DFT results

Fm-3m KF(100) on P-3m1 La2O2Se(01-11) was studied in r²SCAN+rVV10, where its separation work equals 0.362 J/m^2, its closest atomic contact across the interface equals 2.51 Å and its potential step due to the interface dipole equals -1.86 eV.
A (150) slab of AlHf3C (Cmcm) was studied in DFT (r2SCAN), where its electron work function equals 3.61 eV.
Ag(111)/c-BN(110) was studied in r²SCAN+rVV10 with HSE06 band edges (remark: this method failed a lab check: a barrier's change between two metals on one substrate), where its Schottky barrier height for electrons equals 1.97 eV and its Schottky barrier height for holes equals 3.82 eV.
InAs(110) with a NiSi2 overlayer was studied in DFT (r2SCAN), where its specific interface energy γi equals 1.02 J/m^2.
Within r²SCAN+rVV10 with HSE06 band edges, a Mg2Sn(111)/Si2CN4(100) stack is found to have a valence band offset (Mg2Sn relative to Si2CN4) of 2.99 eV and a conduction band offset (Mg2Sn relative to Si2CN4) of -2.74 eV.
the MoTe2/In2Se3-oct vdW heterojunction was studied in HSE06 with r²SCAN's spin-orbit shift (remark: unreliable, as it has next to no gap), where its computed energy gap of In2Se3-oct equals 1.50 eV and its computed energy gap of MoTe2 equals 1.37 eV.
the ZrSe2/SnS2 vdW heterojunction was studied in HSE06 with r²SCAN's spin-orbit shift, where its computed energy gap of SnS2 equals 2.46 eV and its computed energy gap of ZrSe2 equals 1.08 eV.
Within r²SCAN+rVV10, Fm-3m Ag(100) on P-3m1 Rb2PtC2(10-10) is found to have a closest atomic contact across the interface of 3.29 Å and a potential step due to the interface dipole of 2.47 eV.
Within DFT (r2SCAN), BeTe(001) with a TiSi overlayer is found to have a specific interface energy γi of 0.945 J/m^2.
Ti(0001)/GdNbO4(110), lattice match 3 was studied in r²SCAN+rVV10 with HSE06 band edges (remark: this method failed a lab check: a barrier's change between two metals on one substrate; 4f levels left out), where its Schottky barrier height for electrons equals 0.762 eV and its Schottky barrier height for holes equals 4.43 eV.
Within r²SCAN+rVV10 with HSE06 band edges, a MgO(100)/NaF(100) stack is found to have a valence band offset (MgO relative to NaF) of 2.73 eV and a conduction band offset (MgO relative to NaF) of 0.583 eV.
Within r²SCAN+rVV10 with HSE06 band edges, a Rb2PtC2(10-10)/hexagonal MoS2(0001) stack is found to have a valence band offset (Rb2PtC2 relative to MoS2) of 1.32 eV and a conduction band offset (Rb2PtC2 relative to MoS2) of 1.36 eV.